Task: estimate the r2SCAN+rVV10 result for a monoclinic Pb<sub>4</sub>O<sub>2</sub>SBr<sub>2</sub>(010) slab (space group C2/m) (8.1 Å thick layer).
Answer: ionization energy 5.26 eV

Q: What does HISS+SOC give for a trigonal HgBiAs(11-20) slab (space group P3m1) (4.1 Å thick layer) (remark: doubtful: this k-mesh is coarse for a metal)?
A: The ionization energy is 4.83 eV.

Task: estimate the r2SCAN result for the (10-10) surface of Tl3OAt (space group P63/mmc) (12.4 Å film).
Answer: ionization energy 5.21 eV

Task: estimate the HSE06+D3(BJ) result for a sheet of USeO5 (space group P21/m) (1 layer).
Answer: ionization energy 8.35 eV

Task: estimate the PBEsol result for a tetragonal Sr<sub>4</sub>BiTe<sub>2</sub>Br(100) slab (space group I4/mmm) (6.6 Å thick layer).
Answer: ionization energy 3.85 eV

Task: estimate the PBEsol result for the (010) surface of Ga2SeTe2 (space group Cc) (7.0 Å film).
Answer: ionization energy 4.66 eV

Task: estimate the HISS result for an atomically thin sheet of SnZnTe<sub>2</sub> (remark: doubtful).
Answer: ionization energy 6.48 eV

Q: What does mTASK give for an orthorhombic InAl<sub>2</sub>P<sub>2</sub>Sb(100) slab (space group Imm2) (12.3 Å thick layer)?
A: The ionization energy is 5.12 eV.

Task: estimate the TM result for an atomically thin sheet of rhombohedral Lu<sub>2</sub>CCl<sub>2</sub> (space group R-3m) (2-layer-thick film).
Answer: ionization energy 5.68 eV

Task: estimate the LDA result for a sheet of AsNbO4 (space group P-1) (1 layer).
Answer: ionization energy 6.60 eV

Q: What does r2SCAN give for a tetragonal Hg<sub>2</sub>ZnSTe<sub>2</sub>(100) slab (space group I-4m2) (4.3 Å thick layer)?
A: The ionization energy is 5.29 eV.

Task: estimate the LAK result for a monoclinic Pb<sub>4</sub>SnSe<sub>4</sub>Te(010) slab (space group Cm) (8.7 Å thick layer).
Answer: ionization energy 4.56 eV